{"formula": "porous organosilicate glass (SiCOH) with two methyl groups to three Si (modelled as Si27C18O45H54)", "case": "reaction Si-O + HCl → Si-Cl + H-O of one molecule with one Si-O bond, at one 1.61 Å bond picked as typical, with the attacked Si bonded to 4 O, and the leaving O to 2 Si at an angle of 149° to the bond, with the molecule beside it, before it reacts", "xc": "r2SCAN+rVV10", "remark": "the glass is a bond-switching model", "d(Si–O) between the attacked and leaving atoms [Å]": 1.61, "Si–Cl distance (attacked atom to the molecule's Cl) [Å]": 5.13, "separation of the migrating hydrogen from the molecule-derived chlorine [Å]": 1.30, "interatomic distance between the departing O and the migrating H [Å]": 4.82}